We ran DFT (r2SCAN) on the (100) face of InGaN2 (Pna2_1, orthorhombic) and found that its surface energy σ is 1.59 J m⁻².
When SrCa(O2)(OH)2 (P-1, triclinic) is calculated with DFT (r2SCAN), the mean atomic volume is 12.5 Å³/atom.
When the (110) face of Cu3Ga5Sb2S6 (I-43m, cubic) is calculated with DFT (r2SCAN), the IP is 5.02 eV.
When ZnInPS (R3m, rhombohedral) is calculated with r2SCAN+rVV10, the flatness of the equilibrium crystal habit is 1 and the weighted surface energy of the Wulff shape is 0.69 J m⁻².
When Zr5HgC4 (P-3m1, trigonal) is calculated with DFT (r2SCAN), the crystal density is 7.71 g/cm3, the formation energy ΔE_cp relative to the most competing phases is 38 meV per atom, the cohesive energy is 6.80 eV per atom and the density of states at the Fermi level is 0.29 per eV per atom.
We ran DFT (r2SCAN) on Ti4Cd3ZnB7 (P-3m1, trigonal) and found that its crystal density is 6.22 g/cm3, its formation energy ΔE_cp relative to the most competing phases is 28 meV per atom, its cohesive energy is 5.23 eV per atom and its density of states at the Fermi level is 0.19 per eV per atom.
When Mn2Pd9Br (P-4m2, tetragonal) is calculated with DFT (r2SCAN), the shear modulus μ is 30 GPa and the modulus of elasticity is 76 GPa.
When LiIn5Se4S4 (F-43m, cubic) is calculated with r2SCANh, the mean atomic volume is 23.8 Å³/atom.